{"compound": "orthorhombic InSe", "space_group": "Pnnm, #58", "method": "DD-r2SCANH with spin-orbit coupling", "calculated band gap [eV]": 1.29, "measured": "InSe (phase not stated): band gap 1.3 eV (300 K)"}
{"compound": "hexagonal TaAs", "space_group": "P-6m2, #187", "method": "r²SCAN", "calculated band gap [eV]": 0.00}
{"compound": "cubic NbAgO3", "method": "HSE06", "calculated band gap [eV]": 2.71, "measured": "NbAgO3 (phase not stated): band gap 2.7 eV"}
{"compound": "monoclinic TlSbS2", "space_group": "C2/c, #15", "method": "HSE06", "calculated band gap [eV]": 1.56, "measured": "TlSbS2 (P-1): band gap 1.56 eV (300 K, indirect, reflectivity)"}
{"compound": "monoclinic LaPbSbTe4", "space_group": "P2/m, #10", "method": "r²SCAN", "calculated band gap [eV]": 0.34}
{"compound": "tetragonal HfGeO4", "space_group": "I4_1/amd, #141", "method": "HSE06", "calculated band gap [eV]": 6.30}
{"compound": "hexagonal Ba3K3SbP2", "space_group": "P-62m, #189", "method": "HSE06", "calculated band gap [eV]": 1.19}
{"compound": "cubic FeLi3F6", "space_group": "Fm-3m, #225", "method": "r2SCAN+U", "calculated band gap [eV]": 3.73}
{"compound": "trigonal MgSrLi2Sb2", "space_group": "P-3m1, #164", "method": "r²SCAN", "calculated band gap [eV]": 0.61}
{"compound": "orthorhombic Ga2ZnO4", "space_group": "Pbam, #55", "method": "r²SCAN", "calculated band gap [eV]": 2.21}
{"compound": "hexagonal NaGeAs", "space_group": "P6_3mc, #186", "method": "HSE06", "calculated band gap [eV]": 0.72}
{"compound": "tetragonal In2Au2La", "space_group": "I4/mmm, #139", "method": "r²SCAN", "calculated band gap [eV]": 0.00}